SevenNet-l3i5 (machine-learned potential) predicts that CrNbWN<sub>3</sub> (R32) has an enthalpy of formation of -0.45 eV atom⁻¹.